First-principles data

Sn3S2Se4 (C2/m) by r2SCAN+D3(BJ) (remark: doubtful) => orientationally averaged effective hole mass (harmonic average) 0.478 m_e
InAlTe3 (Cc, #9) by r2SCAN meta-GGA (remark: doubtful) => orientationally averaged effective hole mass (harmonic average) 0.454 m_e
Mg3HgTe3Se (R3m) by mBEEF => orientationally averaged effective hole mass (harmonic average) 0.362 m_e, formation energy referenced to the P-43m phases of Mg3HgTe4 and Mg3HgSe4 7.125 meV atom⁻¹
IrIBr2 (C2, #5) by rVV10 => orientationally averaged effective hole mass (harmonic average) 1.974 m_e, polycrystalline shear modulus in the Voigt-Reuss-Hill approximation 11.79 GPa, E_Hill 30.59 GPa, frequency of the highest optical mode at Γ in the computed cell 197.5 cm-1, formation energy referenced to the C2/m phases of IrI3 and IrBr3 9.195 meV atom⁻¹, Hill-averaged Poisson ratio 0.298
WMoSTe3 (P2_1/m, #11) by GLLB-SC => orientationally averaged effective hole mass (harmonic average) 2.186 m_e
Al2TeSe4 (I4/m) by DFT-LDA => orientationally averaged effective hole mass (harmonic average) 0.837 m_e, polycrystalline shear modulus in the Voigt-Reuss-Hill approximation 24.59 GPa, E_Hill 57.63 GPa, C11 60.49 GPa, C12 -0.28 GPa, C13 14.78 GPa
Ga6Al2P4SbAs3 (Cm, #8) by HSE06 hybrid DFT => orientationally averaged effective hole mass (harmonic average) 0.233 m_e, formation energy referenced to the Pm phases of Ga3AlP2Sb2 and Ga3AlP2As2 11.67 meV atom⁻¹
Li3TaNb2Co3Al3 (Imm2, #44) by r2SCAN meta-GGA (remark: doubtful) => orientationally averaged effective hole mass (harmonic average) 0.402 m_e
CsInBr3 (P-1, #2) by MS1 (remark: doubtful) => orientationally averaged effective hole mass (harmonic average) 2.356 m_e
CsRbAu2O2 (Immm, #71) by optB88-vdW (remark: doubtful) => orientationally averaged effective hole mass (harmonic average) 4.133 m_e
Pb4Sn2Te3Se3 (C2/m, #12) by mBJ (remark: doubtful) => orientationally averaged effective hole mass (harmonic average) 0.135 m_e
MgCu2SiS2Se2 (Fmm2) by optPBE-vdW => orientationally averaged effective hole mass (harmonic average) 0.506 m_e, polycrystalline shear modulus in the Voigt-Reuss-Hill approximation 25.57 GPa, E_Hill 67.65 GPa, Hill-averaged Poisson ratio 0.323, longitudinal sound speed in the polycrystalline material 4.960 km s⁻¹, aggregate shear-wave velocity V_S 2.538 km s⁻¹
InGa2Te3 (Cm, #8) by PBEsol+D3 => orientationally averaged effective hole mass (harmonic average) 0.274 m_e
Y2Sc4AlIn3N10 (C2) by DFT (PBEsol) => orientationally averaged effective hole mass (harmonic average) 0.595 m_e, formation energy referenced to the C2/m phases of YSc2In2N5 and YSc2Al2N5 12.11 meV atom⁻¹
Ag3AuIn4O8 (R-3m, #166) by r2SCAN meta-GGA (remark: doubtful) => orientationally averaged effective hole mass (harmonic average) 0.810 m_e
Sr5Se4Te (I4/m) by r2SCAN+D3(BJ) => orientationally averaged effective hole mass (harmonic average) 0.452 m_e